Formula, Symmetry, Case, Theory, Remark, Result
PtTe2, P-3m1, "neutral Te-on-Pt antisite, 27-atom cell", PBE, -, electronic density of states near the Fermi level (within about 0.4 eV) 0.425 states/eV per atom
Al3Pt2(10-10) surface, P-3m1, 10.9-Å-thick slab, rSCAN, -, electronic density of states near the Fermi level (within about 0.2 eV) 0.253 states/eV per atom
Sn3Zn2HgP6, P-4m2, "Nb(Sn) (site 2 of 2), 1/6 substitution", PBE, "doubtful: the moment doesn't fit the electron count, so bands are partly filled on this k-mesh", net spin magnetic moment per cell 0.779 μ_B; max. atomic spin moment ms 0.446 μ_B
V6GaSi, Pm-3, "Ge substituting for Ga, 1 in 4", PBEsol, -, unit-cell parameter a 4.699 angstrom; average of the 12 shortest interatomic distances from the doping site 2.632 angstrom; per-atom volume change ΔV/V0 -0.174 %
Co2RhAl(110) surface, Pmmm, 4.2-Å-thick slab, LDA, -, magnetic moment per atom 0.86 μ_B/atom
diamond cubic Si, Fd-3m, "(111) surface, 9.5 Å film, hydrogen-capped", PBE, -, EA 3.70 eV
WSSe, P-3m1, "freestanding sheet, 1-layer", r²SCAN, doubtful, EA 3.31 eV
Sn3Ge3H2, -, "sheet, with Cl for the outermost H", PBEsol, -, mean nearest-neighbour (NN) spacing 2.413 angstrom; vertical distance between the top and bottom atoms 13.82 angstrom; nearest-neighbor distance between a substituted site and the rest of the film 2.194 angstrom
ordered Cd0.5Zn0.5Te, P3m1, "In(Cd) (site 2 of 3), In doping level: 8.33%", PBE, doubtful, net spin magnetic moment per cell 0.343 μ_B; max. atomic spin moment ms 0.055 μ_B
Mo2S3Se, C2/m, "sheet, 2 layers", LDA, -, IP 5.69 eV
Cr2I2ClBr3, -, freestanding sheet, LDA, -, magnetic moment per atom 0.75 μ_B/atom
PdPt3Si4, Amm2, "Co substituting for Pt (site 2 of 2), 8.33% Co", PBEsol, -, electronic density of states near the Fermi level (within about 0.4 eV) 0.144 states/eV per atom
ordered Sc0.75Al0.25N(11-20) surface, R-3m, 4.7-Å-thick slab, r²SCAN, -, mean nearest-neighbour (NN) spacing 2.062 angstrom; slab thickness between the outermost nuclei 3.104 angstrom; shortest interatomic distance d_min 1.891 angstrom
Pt3Sc2Si2, -, "(010)-oriented film, roughly 13 Å in thickness, outermost Sc sites occupied by Hf", PBEsol, -, workfunction 4.23 eV
Ga2AgNaBr8, Amm2, -, MACE-MPA-0+D3(BJ) (machine-learned potential), -, enthalpy of formation -1.12 eV atom⁻¹
ordered GaTe0.25Se0.75, Cm, -, GLLB-SC, -, reciprocal of the direction-averaged inverse hole effective mass 0.314 m_0
ordered ZnSe0.5Te0.5, R3m, "neutral V(Zn) (next to 3 Se and 1 Te), supercell size: 28 atoms", r²SCAN, -, mean outward NN displacement Δr around the defect -0.046 angstrom; largest displacement magnitude among host-lattice atoms 0.220 angstrom
CuAuLi, Imma, "Al(Li), Al doping level: 12.5%", PBE, -, unit-cell parameter a 4.909 angstrom; lattice parameter b 5.547 angstrom; c 7.192 angstrom; average of the 16 shortest interatomic distances from the doping site 3.068 angstrom; per-atom volume change ΔV/V0 -0.443 %
nickel monoaluminide, R-3m, "Zn(Al), 1/16 substitution", PBEsol, -, unit-cell parameter a 2.696 angstrom; c 11.60 angstrom; average of the 12 shortest interatomic distances from the doping site 2.588 angstrom; per-atom volume change ΔV/V0 -0.293 %
Ag3Ti, Imm2, -, EAM (force field), -, atomic volume 17.4 A^3/atom
Cd4SSeTe2, Pmm2, -, LDA, -, calculated Eg 0.34 eV
ordered Si0.5Ge0.5, Pmma, "neutral Li(i), Ge-rich environment, 32 atoms per supercell", SevenNet-l3i5 (machine-learned potential), -, defect formation enthalpy ΔHf -0.14 eV
Ag3Ca3P2As, P-62m, -, PBEsol, -, unit-cell parameter a 6.981 angstrom; c 4.191 angstrom; mass density 5.451 g/cm³; mean nearest-neighbour (NN) spacing 2.740 angstrom; shortest interatomic distance d_min 2.632 angstrom
CdCsI2Br, P4/mmm, -, HSE06, doubtful: it includes the strain energy of another functional's geometry, ΔE_mix vs. Pm-3m CsCdBr3 and Pm-3m CsCdI3 5.358 meV atom⁻¹